Calculated properties

crystal; space group; system; functional; remark; result
MgZr4Rh5 (101) surface; P4/mmm, no. 123; slab thickness = 12.7 Å; GGA-PBEsol; -; density of states within about 0.2 eV of the Fermi level 0.799 states/eV per atom
Fe2Pt2Ni5; -; film with its surfaces parallel to the (100) planes, approximately 12 Å thick, indexed in the ordered unit cell, with Pd on the outermost Ni sites; r²SCAN; -; "density of states within about 0.2 eV of the Fermi level 0.756 states/eV per atom; spin polarisation near the Fermi level -58.63 %; largest spin moment on one atom 3.146 μB"
IrCo2Ni (11-20) surface; P-6m2, no. 187; slab thickness = 7.8 Å; LDA; -; work function 4.6 eV
AlB2-type ScB2; -; -; TM; -; density of states within about 0.4 eV of the Fermi level 0.294 states/eV per atom
BaCuAs (001) surface; P213, no. 198; slab thickness = 6.6 Å; HSE; -; theoretical band gap 1.2 eV
K2CdSiTe4; I-42m; (100) surface, 12.7 Å film; PET-OMAD-S (machine-learned potential); -; surface energy 0.2 J/m²
FeBiO4; I41md, no. 109; -; GGA-PBEsol; -; "density of states within about 0.4 eV of the Fermi level 0.215 states/eV per atom; spin polarisation near the Fermi level -32.74 %; largest spin moment on one atom 2.546 μB"
Y2NiZn; -; (110) film, about 10 Å thick, with Cu for the outermost Y; BEEF-vdW; -; theoretical band gap 0.0 eV
TiPSe; Immm, no. 71; -; GGA-PBEsol; without LO-TO splitting; highest zone-center phonon frequency 401 cm⁻¹
PbMn2O6; P-31m; -; GGA-PBEsol; not the ground state; "lattice constant a 4.919 Å; lattice constant c 4.641 Å; density 7.052 g/cm³; mean distance to the nearest neighbour 1.907 Å; shortest distance between two atoms 1.865 Å"
δ-Pd2Al3; -; Pd-site vanadium, on 1 of 18 sublattice sites; r²SCAN; -; substitution energy 2.6 eV
Cs2RbScF6; -; film with its surfaces parallel to the (110) planes, approximately 13 Å thick, indexed in the ordered unit cell, with H on the outermost F sites; HISS+SOC; -; theoretical smallest direct gap 4.536 eV
La3TiAlS7; P63, no. 173; -; r²SCAN; -; largest spin moment on one atom 1.315 μB
La5AgSn2; I4/mmm, no. 139; -; r²SCAN; -; density of states within about 0.4 eV of the Fermi level 1.024 states/eV per atom
YPt6Ga; P4/mmm; Li substituting for Ga, 1 in 4; r²SCAN; -; substitution energy 0.3 eV
BaCuSn3 (100) surface; I4mm, no. 107; slab thickness = 9.8 Å; r²SCAN; -; work function 3.6 eV
NaIn2BiI6; R3, no. 146; point defect V_{I}^× (site 1 of 2), 30-atom supercell, referenced to the pure elements; LDA; doubtful: it includes the strain energy of another functional's geometry; formation energy 2.8 eV
In3GaNAs3 (010) surface; Cm, no. 8; slab thickness = 4.0 Å; HSE; -; electron affinity 3.4 eV
YZr4N4; I4/m, no. 87; point defect P_{N}, on 1 of 16 sublattice sites; MACE-MPA-0 (machine-learned potential); -; substitution energy 1.9 eV
Ni2AgIn2; -; film with its surfaces parallel to the (0001) planes, approximately 10 Å thick, indexed in the ordered unit cell, with Bi on the outermost In sites; LDA; -; density of states within about 0.2 eV of the Fermi level 0.531 states/eV per atom
Pd2TeSe2S; P21, no. 4; -; OFR2; -; density of states within about 0.4 eV of the Fermi level 0.365 states/eV per atom
CsNiC3N3S3; P21/c; -; HISS; -; "theoretical widest gap near the Fermi level 4.111 eV; theoretical gap between filled and empty levels 4.111 eV; largest spin moment on one atom 1.735 μB"
pyrochlore-type In2Si2O7; -; point defect Zn_{In}, on 1 of 8 sublattice sites; r²SCAN; -; "theoretical widest gap near the Fermi level 2.698 eV; theoretical gap between filled and empty levels 0.000 eV"
SrMgZn2F8 (010) surface; Cmmm, no. 65; slab thickness = 10.6 Å; r²SCAN; -; surface energy 0.5 J/m²
InGa5S8; P2/m, no. 10; -; rev-vdW-DF2; -; formation energy -0.6 eV per atom
Cs2AuCdO (010) surface; P21/m, no. 11; slab thickness = 9.7 Å; MVS; -; theoretical band gap 0.6 eV
TiIr2; C2/m, no. 12; -; r²SCAN; -; density of states within about 0.4 eV of the Fermi level 0.563 states/eV per atom
Ti2Al; P63/mmc, no. 194; -; HSE12s; -; theoretical band gap 0.0 eV
Gd2V2O7; P-1, no. 2; -; HSE; "not the ground state; doubtful"; theoretical widest gap near the Fermi level 2.366 eV
LaNiBi; P63/mmc; -; HSE; -; density of states within about 0.4 eV of the Fermi level 0.336 states/eV per atom
Ta6CrGa; Pm-3, no. 200; -; MACE-MPA-0 (machine-learned potential); -; formation energy 0.0 eV per atom
YRuGa; P-6m2; neutral Ga-on-Y antisite, 36-atom cell; HSE; -; density of states within about 0.4 eV of the Fermi level 0.455 states/eV per atom